Computed values

At the binary-encounter-Bethe (BEB) theory on G0W0 levels//ωB97X-D3(BJ) level, gaseous ZnMe(StBu) (name: (tert-butanethiolato)(methyl)zinc) (remark: not checked against measurements) shows a total cross section for ionization by electron impact at 70 eV of 22.0 Å², a total cross section for ionization by electron impact at 100 eV of 21.3 Å², a total cross section for ionization by electron impact at 200 eV of 17.1 Å², a total cross section for ionization by electron impact at 500 eV of 10.3 Å² and a total cross section for ionization by electron impact at 1000 eV of 6.33 Å².